DFT results

* ScPdAu4 (space group C2/m), (010) surface, 12.9 Å film: HSE work function 4.70 eV
* Cs2Rb2OAt2 (space group I4/mmm): GGA-PBEsol mean electron effective mass 0.28 electron masses
* Ge$_{10}$Si$_5$C (space group P1, triclinic): r²SCAN density of states within about 0.4 eV of the Fermi level 0.048 states/eV per atom
* Ga$_2$GeTe (space group I-42d, tetragonal), (110)-oriented surface, 4.2 Å film: HSE theoretical smallest direct gap 1.769 eV
* CsInBr$_3$ (space group R-3, rhombohedral): GGA-PBEsol mean electron effective mass 0.24 electron masses
* Ti$_5$CuSb$_3$ (space group P6$_3$/mcm, hexagonal), Ge replacing Sb, 1 in 12: HSE density of states within about 0.4 eV of the Fermi level 0.496 states/eV per atom
* Ca$_5$Sn$_2$Sb (space group Fmmm, orthorhombic), Pb replacing Sn, 1 in 8: DFT-LDA density of states within about 0.4 eV of the Fermi level 0.345 states/eV per atom
* Sb$_3$AsTe$_3$ (space group C2/m, monoclinic), neutral vacant Sb site (site 1 of 3), 42-atom cell, from the pure elements: r²SCAN (remark: doubtful: it includes the strain energy of another functional's geometry) formation energy 1.29 eV
* YCuS$_2$ (space group P2$_1$2$_1$2$_1$, orthorhombic), N replacing S (site 1 of 2), 1 in 16: HSE (remark: doubtful: the run may have ended in a false, metastable or unconverged electronic or spin state) theoretical widest gap near the Fermi level 1.741 eV, theoretical gap between filled and empty levels 0.000 eV, net spin moment of the cell 1 μB, largest spin moment on one atom 0.165 μB
* Cu$_3$PSe$_4$ (space group Pmn2$_1$, orthorhombic), I replacing Se (site 3 of 3), 1 in 16: HSE theoretical gap between filled and empty levels 0.000 eV
* Y3Ag2Al (space group P-3m1), (10-10) surface, 8.7 Å film: HSE density of states within about 0.2 eV of the Fermi level 0.582 states/eV per atom
* Sc$_4$As$_3$Te (space group P6$_3$/mmc, hexagonal): HSE bulk modulus 87 GPa
* Rb$_3$Mn$_2$Br$_7$ (space group I4/mmm, tetragonal), (100)-oriented surface, 7.9 Å film: HISS (remark: not the ground state) electron affinity 2.26 eV
* Rb$_2$Co$_2$NiS$_4$ (space group Fmmm, orthorhombic): HSE (remark: doubtful) hole mass (harmonic mean over directions) 2.993 m_e
* Pd$_3$Se$_2$ (space group R32, rhombohedral), neutral Pd-on-Se antisite, 45-atom cell: HSE density of states within about 0.4 eV of the Fermi level 0.379 states/eV per atom
* atokite (Pd$_3$Sn), (311)-oriented surface, 6.0 Å film: r²SCAN surface energy 1.50 J/m²
* Ru$_4$Rh$_5$ (space group I4/mmm, tetragonal), Pd replacing Rh (next to 8 Rh and 4 Ru), 1 in 15: SOGGA (remark: doubtful: it includes the strain energy of another functional's geometry) substitution energy 0.20 eV
* CaAu$_2$GaAl (space group P4/nmm, tetragonal), (100)-oriented surface, 6.5 Å film: r²SCAN+SOC surface energy 1.01 J/m²
* SrMoO$_4$ (space group P2$_1$/c, monoclinic), (001)-oriented surface, 7.0 Å film: HISS theoretical band gap 6.35 eV
* HgTl2SnI4 (space group C2/m), (010) surface, 11.6 Å film: HSE theoretical smallest direct gap 2.417 eV
* PdNb$_2$Se$_6$ (space group C2/m, monoclinic), neutral Nb interstitial, 27-atom cell, from the pure elements: r²SCAN+rVV10 formation energy 0.34 eV
* Cu$_2$Sn$_3$ (space group P6$_3$/mmc, hexagonal), (0001)-oriented surface, 12.6 Å film: GGA-PBEsol theoretical band gap 0.00 eV
* Sb$_2$OS$_2$ (space group Cmc2$_1$, orthorhombic): WC (remark: doubtful: it relaxed to a cell whose proportions differ from the given one's by over 8%) hole mass (harmonic mean over directions) 0.372 m_e, shear modulus (Hill average) 22.02 GPa, Young's modulus (Hill average) 58.02 GPa, Poisson's ratio (Hill average) 0.318, longitudinal speed of sound in a polycrystal 4.001 km/s
* Mg$_7$InSn$_2$ (space group I4/mmm, tetragonal): PET-OMat-S (machine-learned potential) volume 24.9 Å³ per atom